{"formula": "vacant O site in amorphous InGaZnO4", "case": "number of atoms: 168, sample index: 8", "xc": "HSE06 (relaxed in HSE06) + transition-state theory with r²SCAN prefactors", "remark": "a learned potential made the glass; not checked against measurements; corrected for the glass's own relaxation; a lower path may be missing", "log10 of the defect's diffusivity in cm²/s (charge +2, at 100 °C)": -20.0, "log10 of the defect's diffusivity in cm²/s (charge +2, at 200 °C)": -16.0, "log10 of the defect's diffusivity in cm²/s (charge +2, at 300 °C)": -13.5, "log10 of the defect's diffusivity in cm²/s (charge +2, at 400 °C)": -11.7}